Simulation summary

Task: estimate the r²SCAN result for ordered Rb₀.₅K₁.₅Se in P-4m2, No. 115 (remark: without LO-TO splitting).
Answer: ω_max(Γ) 142 1/cm

Q: What does r²SCAN give for MgAs₂O₆ in P-31m, No. 162 (remark: without LO-TO splitting)?
A: The ω_max(Γ) is 757 1/cm.

Task: estimate the PBEsol result for MoTa₂VC₃ in R3m, No. 160 (remark: without LO-TO splitting).
Answer: ω_max(Γ) 712 1/cm

Task: estimate the HISS result for Mo₄Si₂CN in P-3m1, No. 164 (remark: without LO-TO splitting).
Answer: ω_max(Γ) 620 1/cm